Calculated properties

* Ru(CO)4* fragmentation step giving Ru(CO)3* + CO* on a RuAl(110) slab with an Al/Ru mixed termination: RPBE//rev-vdW-DF2 (remark: this method puts whole depositions too far uphill; a bond is so stretched that an adsorbate may be little more than its pieces; a ligand is bound by another atom than usual) reaction energy (each species adsorbed separately) -0.12 eV
* reaction Ru(EtCp)(dmpd)* → Ru(CH3C(CH)CHC(CH2)CH3)(EtCp)* + H* on Ru(10-15) precovered with 5.9 CO per nm², 1.69 nm² cell, dmpd: 2,4-dimethylpentadienyl: harmonic transition-state theory on rev-vdW-DF2 (remark: this method missed its lab check on clean surfaces' barriers; the barrier may be too high, as the path starts above the reactants' lowest state; any barrier to entering the layer is left out; may be too fast, as any rise to the separated fragments isn't counted) log10 of the reaction probability per collision from the gas (300 °C, if the layer doesn't block it) 0.0
* 4H-SiC, F interstitial neighboring Cl incorporated on the C sublattice (F_i–Cl_C), 4H polytype, charge +1, spin 1/2, on the hexagonal site of C, about C1 symmetry, nucleus: Si with 4 C at 1.87 to 1.91 Å, 3.13 Å from the atom with the most spin: hybrid DFT (HSE06) (remark: the isotropic part lacks core polarization) principal ²⁹Si hyperfine value (smallest in size) -26.7 MHz, principal ²⁹Si hyperfine value (middle in size) -26.9 MHz, principal ²⁹Si hyperfine value (largest in size) -32.7 MHz
* heavily silicon-doped GaAlAs2 (P-4m2) with 6.25% arsenic-site substitution (1.4×10²¹ cm⁻³), ordered-alloy model without spin-orbit coupling, periodic arrangement of neutral dopant atoms, undoped bulk r2SCAN cell dimensions: DFT (r2SCAN) (remark: not checked against measurements) shift on doping of the lowest level into which the conduction band edge splits 0.062 eV, spectral weight of the lowest level into which the conduction band edge splits 50 %, shift on doping of the second-lowest level into which the conduction band edge splits 0.174 eV, spectral weight of the second-lowest level into which the conduction band edge splits 48 %
* Pt (Fm-3m), open step along [11-2] on the (111) surface, unreconstructed, one layer high: RPBE on rescaled PBEsol geometries (remark: the same calculation in r2SCAN+rVV10 missed its lab check) ratio of step energies (this one's per length to that of the B step (close-packed, with a triangular microfacet)) 1.76, step formation energy per length (extrapolated to an isolated step from terraces 5.5 to 13.8 Å wide) 90.5 meV/Å
* beta-Ga2O3, N incorporated on the O sublattice neighboring Fe incorporated on the Ga sublattice (N_O–Fe_Ga), charge +1, spin 5/2, on the Ga site with 6 O at a mean 2.00 Å and the O site with 3 Ga at a mean 1.87 Å, about Cs symmetry, nucleus: Ga with 3 O at 1.83 to 1.86 Å and 1 N at 1.96 Å, 3.39 Å from the atom with the most spin, mean of 2 alike: hybrid DFT (HSE06) (remark: the isotropic part lacks core polarization) principal ⁶⁹Ga hyperfine value (smallest in size) 1.99 MHz, principal ⁶⁹Ga hyperfine value (middle in size) 2.53 MHz, principal ⁶⁹Ga hyperfine value (largest in size) 3.93 MHz
* hydroxylated α-cristobalite SiO2(101) (single silanols, 4.9 OH/nm²), adsorbed product of the step O-Hf(NEtMe)3* + AcOH → O-Hf(NEtMe)2(OAc)* + HNEtMe (earlier: Hf(NEtMe)4 binds at O-H and loses NEtMe as HNEtMe), areal coverage of 0.61 per square nanometer: r2SCAN on r2SCAN+rVV10 geometries (remark: the product may have lower forms) shift of the vacuum level by the adsorbate (relative to the adsorbate-free surface) -0.29 eV
* O-deficient site (V_O) with added Se close to the a-SiO2/a-InGaZnO4 interface, distance from interface 1 into the amorphous InGaZnO4: 1.3 Å: hybrid DFT (HSE06) (remark: one site in one model; the glass itself may hold the carrier; includes a wider rearrangement of the stack; an unsure charge correction; this method missed its lab check) transition level above valence band of amorphous InGaZnO4 (+4/+2) 1.97 eV, transition level above valence band of amorphous InGaZnO4 (+4/0) 2.01 eV
* individual Mo adatom on the TiN(111) slab whose next-layer N sites are saturated with adsorbed NH: r2SCAN+rVV10 (remark: this method missed its lab check on metal adatoms; a lower site may have been missed; the adatom is metastable, as it's lower once it enters or rearranges the surface; it has partly or wholly broken a bond of the surface; an idealized termination) adsorption energy from the free atom (negative if bound) -3.762 eV
* uncoated AlN(10-10) substrate, ordered monolayer of the alcohol C10H5F17O (R-OH → RO* + H*, R = 1H,1H,2H,2H-perfluorodecyl, H* on a surface anion), 1-molecule cell, 3.24 molecules/nm²: BEEF-vdW on rev-vdW-DF2 geometries (remark: this kind of calculation missed its lab check; such changes were mostly too negative) change in work function on coating (the step in the vacuum level, with no band bending) 1.83 eV
* clean Ge(100)-p(2×2) (buckled dimers) + 4.7 HCl/nm², recoil ejection of H from the surface, H knocked outward at 0° to the surface normal, starting 0.50 Å below the highest atom, 1 H-Ge bond to the substrate, 1.28 nm² supercell at 0 K: r2SCAN molecular dynamics (remark: this method missed its lab check on differences between elements' cohesive energies; from the kinematics of one elastic head-on hit from behind, so not a sputtering threshold) minimum He ion energy to give the threshold recoil 5.12 eV, minimum Ne ion energy to give the threshold recoil 18.1 eV, minimum Ar ion energy to give the threshold recoil 34.3 eV, minimum Kr ion energy to give the threshold recoil 70.0 eV, minimum Xe ion energy to give the threshold recoil 109 eV, minimum electron energy to give the threshold recoil 1.51 keV
* adsorbed HBr on bare amorphous HfO2, coverage 0.84 per nm², reacted: split into Br (on Hf) and H (on O), 1 Br-H bond opened: r2SCAN+rVV10 (remark: not checked against measurements; one small patch, and a learned potential made the glass; other products may be lower) reactive adsorption energy from the gas (negative if exothermic) -2.77 eV
* diamond cubic Si, substitutional Ir atom (Ir_Si), μ_tot(q = 0) = 1 μB, μ_tot(q = -1) = 0 μB: DD-r2SCAN (remark: such values missed their lab check) vertical photoionization energy (electron release from charge -1) 0.33 eV, vertical emission energy if radiative (hole capture at charge -1) 0.82 eV, vertical photoionization energy (hole release from charge 0) 1.11 eV
* SiI on Si-precovered (7.9 nm⁻²), Si-terminated TaSi2(10-12), A = 1.53 nm²: RPBE//rev-vdW-DF2 (remark: the same calculation in rev-vdW-DF2 missed its lab check on clean surfaces; the surface itself rearranges) formation energy (against SiH4(g), HI(g) and H2(g)) -0.84 eV, change in adsorption energy from the clean surface (positive if weaker) 0.27 eV
* amorphous oxide with a metal composition of In:Ga:Zn = 1:3:6, O atom (bonded to 2 Ga and 1 Zn; 2.64 Å from the defect) at an O vacancy with one H 3.7 Å away (charge -1; as H on metal; the missing O was bonded to 1 Ga and 3 Zn; the metals nearest to the vacant site are Ga at 1.3 Å, Ga at 1.7 Å, Zn at 2.3 Å, Zn at 3.3 Å and Zn at 3.4 Å): LAK on r2SCAN geometries (remark: such values missed their lab check; a learned potential made the glass; metals trap two of the electrons, and in HSE06 such forms are almost never as stable as charge +1) quadrupole coupling C_Q of ¹⁷O 5.43 MHz
* wurtzite GaN, F incorporated on the N sublattice neighboring Be incorporated on the Ga sublattice (F_N–Be_Ga), charge +1, Cs symmetry, local vibrational mode: the highest of 5: DFT (r2SCAN) harmonic wavenumber 795 cm-1
* hexagonal GeO2, H interstitial neighboring Y incorporated on the Ge sublattice (H_i–Y_Ge), charge 0, C1 symmetry, local vibrational mode: the 3rd highest of 4, mostly of atoms other than the defect's H, in a phonon gap: DFT (r2SCAN) (remark: its lab check passed, but had no case like this) isotope shift of the harmonic wavenumber (D in place of the defect's H) -21.5 cm-1, harmonic H/D wavenumber ratio (D in place of the defect's H) 1.033, isotope shift of the harmonic wavenumber (¹⁸O in place of ¹⁶O at an O 0.98 Å from the defect's H) -26.8 cm-1
* H adsorbed on the Ir(211) surface with 1.6 preadsorbed EtCp ligands per nm², A = 1.82 nm²: RPBE//rev-vdW-DF2 (remark: the same calculation in rev-vdW-DF2 missed its lab check on clean surfaces) formation energy (against H2(g)) -0.64 eV
* P impurity at the fcc-Cu Σ13(510)[001] STGB, 0.98 nm² per solute atom: DFT (PBEsol) (remark: only its sign in r2SCAN was checked against measurements) Rice-Wang change in the work of separation per solute atom (negative if embrittling) (solute left where the cleavage finds it) -0.67 eV
* alpha-Al2O3 (R-3c), Zr on Al's site next to interstitial H, charge -1, spin 1/2, about C1 symmetry, nucleus: Al with 6 O at 1.85 to 2.01 Å, 3.44 Å from the atom with the most spin: DD-PBE0 on HSE06 geometries (remark: the isotropic part lacks core polarization) isotropic ²⁷Al hyperfine coupling a 15.3 MHz, axial ²⁷Al hyperfine coupling b (A∥ = a + 2b) 0.90 MHz
* MgZn7Se8 (F-43m), Ge on Zn's site, an ordered alloy, on the 4b site with 4 Se neighbours at a mean 2.47 Å: DD-RSH-CAM zero phonon line (electron capture at charge +2) 1.67 eV, relaxation energy (electron capture at charge +2) 0.64 eV, mean phonon energy (electron capture at charge +2) 24 meV, lower bound on the Huang Rhys factor (electron capture at charge +2) 26.5, classical barrier to nonradiative capture (electron capture at charge +2) 0.41 eV, emission peak if radiative (electron capture at charge +2) 1.03 eV
* MoSi2 (I4/mmm), Re on Mo's site, rich limits set by the pure elements or spontaneous vacancies, ignoring other compounds: RPBE on r2SCAN geometries (remark: not checked against measurements; may not be converged with the cell's size) solution energy (Mo-rich, Re from bulk Re) 0.35 eV, solution energy (Si-rich, Re from bulk Re) -1.03 eV
* SiO2/4H-SiC(1-100) stack, C atom (bonded to 1 C at 1.34 Å and 3 Si at 1.96 to 1.99 Å; bonded to the added C; 0.2 Å into the 4H-SiC from the interface) at interstitial C (charge +1; spin moment 1 μB; 1.1 Å into the amorphous SiO2 from the interface) in a stack: r2SCAN ΔSCF on HSE06 geometries (remark: atoms' shifts narrowly missed their lab check; one small model of the interface; the mean of any spin-split line; includes a wider rearrangement of the stack; atoms move off their sites) core-level C 1s binding-energy shift (relative to the mean line inside the 4H-SiC without the defect) 2.88 eV
* the gas-phase dissociation SeMe(NiPr2) → Se(NiPr2) + CH3: B2GP-PLYP-D3(BJ)//ωB97X-D3(BJ) (remark: not checked against measurements) bond dissociation energy at 0 K 2.01 eV